Computed values

BaEu4Y4 [I4/mmm, No. 139] / DFT (PBEsol) / wavenumber of the lowest-lying optical phonon at the Brillouin zone centre (negative if imaginary): 60.70 cm-1
CoAl2 [I4/mmm] / DFT (PBEsol) / wavenumber of the lowest-lying optical phonon at the Brillouin zone centre (negative if imaginary): 234.4 cm-1
C2P4O4Se3 [C2/c] / rVV10 / wavenumber of the lowest-lying optical phonon at the Brillouin zone centre (negative if imaginary): -37.72 cm-1
BaRu3Ni2 [P6/mmm, No. 191] / DFT (PBEsol) / wavenumber of the lowest-lying optical phonon at the Brillouin zone centre (negative if imaginary): -143.1 cm-1
NbMnCoPt [Pmmm, No. 47] / PET-OMat-S (machine-learned potential) / wavenumber of the lowest-lying optical phonon at the Brillouin zone centre (negative if imaginary): 119.4 cm-1
Ni4CuIn [F-43m] / DFT (PBEsol) / wavenumber of the lowest-lying optical phonon at the Brillouin zone centre (negative if imaginary): 88.65 cm-1
CoAgSn6 [R-3] / r2SCAN meta-GGA / wavenumber of the lowest-lying optical phonon at the Brillouin zone centre (negative if imaginary): 34.06 cm-1
YVSe4 [I41/a, No. 88] / PET-OMAD-S (machine-learned potential) / wavenumber of the lowest-lying optical phonon at the Brillouin zone centre (negative if imaginary): 30.84 cm-1
Ca2MgO2I2 [C2/m, No. 12] / DFT (PBEsol) / wavenumber of the lowest-lying optical phonon at the Brillouin zone centre (negative if imaginary): 54.29 cm-1 / onset energy of strong light absorption (abs. coeff. 10/μm): 4.277 eV / reflectance R at λ = 589 nm: 15.19 % / refractive index at a wavelength of 589 nm: 2.277 / optical extinction coefficient at a wavelength of 589 nm: 0.000 / refractive index at a wavelength of 193 nm: 2.240
PuSi3 [Pm-3m, No. 221] / r2SCAN meta-GGA (remark: not the ground state; doubtful) / wavenumber of the lowest-lying optical phonon at the Brillouin zone centre (negative if imaginary): 123.3 cm-1
Bi2MnAlO6 [P4/mmm, No. 123] / SevenNet-0 (machine-learned potential) / wavenumber of the lowest-lying optical phonon at the Brillouin zone centre (negative if imaginary): -254.4 cm-1
MgScTa [I4mm, No. 107] / MACE-MPA-0 (machine-learned potential) / wavenumber of the lowest-lying optical phonon at the Brillouin zone centre (negative if imaginary): 116.5 cm-1
Ba2PtHgN [P4/mmm, No. 123] / HISS / wavenumber of the lowest-lying optical phonon at the Brillouin zone centre (negative if imaginary): 37.15 cm-1
HfSn3S4Te4 [C2, No. 5] / MACE-MPA-0 (machine-learned potential) / wavenumber of the lowest-lying optical phonon at the Brillouin zone centre (negative if imaginary): 38.19 cm-1
CdRuNi2C [P4/mmm] / DFT (PBEsol) / wavenumber of the lowest-lying optical phonon at the Brillouin zone centre (negative if imaginary): 102.2 cm-1
TiCu2Al5 [I4/mmm, No. 139] / HSE12 / wavenumber of the lowest-lying optical phonon at the Brillouin zone centre (negative if imaginary): 132.3 cm-1
Co7Ga3 [C2/m, No. 12] / DFT (PBEsol) / wavenumber of the lowest-lying optical phonon at the Brillouin zone centre (negative if imaginary): 99.24 cm-1
Ca2Cu2Zn [Immm, No. 71] / MACE-MPA-0 (machine-learned potential) / wavenumber of the lowest-lying optical phonon at the Brillouin zone centre (negative if imaginary): 85.98 cm-1
ordered AgZnAl0.5Ga0.5S3 [P1, No. 1] / DFT (PBEsol) / wavenumber of the lowest-lying optical phonon at the Brillouin zone centre (negative if imaginary): 46.00 cm-1
Ta3V7FeAl [P3m1] / SevenNet-0 (machine-learned potential) / wavenumber of the lowest-lying optical phonon at the Brillouin zone centre (negative if imaginary): 73.58 cm-1
LaYSbP [R3m] / DFT (PBEsol) / wavenumber of the lowest-lying optical phonon at the Brillouin zone centre (negative if imaginary): 108.2 cm-1
AgCu2AlTe4 [I-42m] / MACE-MPA-0 (machine-learned potential) / wavenumber of the lowest-lying optical phonon at the Brillouin zone centre (negative if imaginary): 46.27 cm-1
Mn4Pd5 [I4/mmm, No. 139] / PET-OMat-S (machine-learned potential) (remark: not the ground state) / wavenumber of the lowest-lying optical phonon at the Brillouin zone centre (negative if imaginary): 67.48 cm-1
GdAgAl4Ge2 [R-3m] / SevenNet-l3i5 (machine-learned potential) / wavenumber of the lowest-lying optical phonon at the Brillouin zone centre (negative if imaginary): 38.56 cm-1